{"formula": "orthorhombic Pt5Ni3", "sg": "Cmmm", "case": "without spin polarization", "xc": "WC", "remark": "doubtful: it includes the strain energy of another functional's geometry", "total energy relative to the FM-initialised calculation [meV per Ni atom]": 24.87}
{"formula": "tetragonal Ca2NiO4", "sg": "I4/mmm", "case": "without spin polarization", "xc": "mBEEF", "remark": "doubtful: it includes the strain energy of another functional's geometry", "total energy relative to the FM-initialised calculation [meV per Ni atom]": 9.04}
{"formula": "MgPt2Ni", "sg": "P4/mmm", "case": "spins alternating (100) planes", "xc": "mBEEF", "remark": "doubtful: it includes the strain energy of another functional's geometry", "total energy relative to the FM-initialised calculation [meV per Ni atom]": 32.42}
{"formula": "tetragonal Ni4Au3", "sg": "I4/mmm", "case": "without spin polarization", "xc": "hybrid DFT (HSE06)", "remark": "doubtful: it includes the strain energy of another functional's geometry", "total energy relative to the FM-initialised calculation [meV per Ni atom]": 375.0}
{"formula": "trigonal Sn2NiF6", "sg": "P-3", "case": "without spin polarization", "xc": "DFT (r2SCAN)", "remark": "doubtful: it includes the strain energy of another functional's geometry", "total energy relative to the FM-initialised calculation [meV per Ni atom]": 2088}
{"formula": "orthorhombic Ni5B2", "sg": "Cmmm", "case": "without spin polarization", "xc": "SCAN", "remark": "doubtful: it includes the strain energy of another functional's geometry", "total energy relative to the FM-initialised calculation [meV per Ni atom]": 31.99}
{"formula": "orthorhombic NiAg", "sg": "Pmma", "case": "ferromagnetic (010) sheets with alternating magnetization", "xc": "DFT (r2SCAN)", "remark": "doubtful: it includes the strain energy of another functional's geometry", "total energy relative to the FM-initialised calculation [meV per Ni atom]": 23.89}
{"formula": "tetragonal ZrNi8", "sg": "I4/mmm", "case": "without spin polarization", "xc": "DFT (LDA)", "remark": "doubtful: it includes the strain energy of another functional's geometry", "total energy relative to the FM-initialised calculation [meV per Ni atom]": -2.66}
{"formula": "cubic Pt7Ni", "sg": "Fm-3m", "case": "ferromagnetic (111) sheets with alternating magnetization", "xc": "DFT (r2SCAN)", "remark": "doubtful: it includes the strain energy of another functional's geometry", "total energy relative to the FM-initialised calculation [meV per Ni atom]": -43.41}
{"formula": "rhombohedral Pt2PdNi4", "sg": "R3m", "case": "without spin polarization", "xc": "BEEF-vdW", "remark": "doubtful: it includes the strain energy of another functional's geometry", "total energy relative to the FM-initialised calculation [meV per Ni atom]": 74.12}
{"formula": "monoclinic Ni2Pd8Ga", "sg": "C2/m", "case": "without spin polarization", "xc": "OFR2", "remark": "doubtful: it includes the strain energy of another functional's geometry", "total energy relative to the FM-initialised calculation [meV per Ni atom]": 98.61}
{"formula": "Pt4AuNi5", "sg": "P4/mmm", "case": "no spin", "xc": "HISS", "remark": "doubtful: it includes the strain energy of another functional's geometry", "total energy relative to the FM-initialised calculation [meV per Ni atom]": 911.7}
{"formula": "monoclinic K2NiPbO4", "sg": "P2/m", "case": "without spin polarization", "xc": "WC", "remark": "doubtful: it includes the strain energy of another functional's geometry", "total energy relative to the FM-initialised calculation [meV per Ni atom]": 634.3}
{"formula": "rhombohedral MgNiSn2O6", "sg": "R3", "case": "without spin polarization", "xc": "DFT (r2SCAN)", "total energy relative to the FM-initialised calculation [meV per Ni atom]": 1776}
{"formula": "CsRbCdNiF6", "sg": "F-43m", "case": "spins alternating (001) planes", "xc": "HISS", "remark": "doubtful: it includes the strain energy of another functional's geometry", "total energy relative to the FM-initialised calculation [meV per Ni atom]": -1.20}
{"formula": "HfTaNb2Ni4Si8", "sg": "I4mm", "case": "no spin", "xc": "OFR2", "remark": "doubtful: it includes the strain energy of another functional's geometry", "total energy relative to the FM-initialised calculation [meV per Ni atom]": 8.81}
{"formula": "orthorhombic Ni3Ag5", "sg": "Cmmm", "case": "without spin polarization", "xc": "MS-PBEl", "remark": "doubtful: it includes the strain energy of another functional's geometry", "total energy relative to the FM-initialised calculation [meV per Ni atom]": 23.91}
{"formula": "PtNi3", "sg": "I4/mmm", "case": "no spin", "xc": "LDA (VWN)", "remark": "doubtful: it includes the strain energy of another functional's geometry", "total energy relative to the FM-initialised calculation [meV per Ni atom]": 20.53}
{"formula": "ScPd2Ni", "sg": "P4/mmm", "case": "spins alternating (110) planes", "xc": "BEEF-vdW", "remark": "doubtful: it includes the strain energy of another functional's geometry", "total energy relative to the FM-initialised calculation [meV per Ni atom]": 0.06}
{"formula": "monoclinic Au5Ni4", "sg": "C2/m", "case": "without spin polarization", "xc": "DFT (LDA)", "remark": "doubtful: it includes the strain energy of another functional's geometry", "total energy relative to the FM-initialised calculation [meV per Ni atom]": 2.03}